Simulation summary

| compound | system | method | remark | quadrupole coupling C_Q of ¹⁷O [MHz] |
|---|---|---|---|---|
| InGaZnO₄ (amorphous, low density, 5.24 g/cm³) | O atom (bonded to 2 In, 1 Ga and 1 Zn; to 1 In, 1 Ga and 1 Zn without the defect; 2.88 Å from the defect) at interstitial H (charge -1; as H on metal; nearest metals In at 1.7 Å, Ga at 2.7 Å, Zn at 3.0 Å, Zn at 3.3 Å and Ga at 3.5 Å) | HSE06 on r2SCAN geometries | such values missed their lab check; a learned potential made the glass; usually not the lowest form at this charge | 3.42 |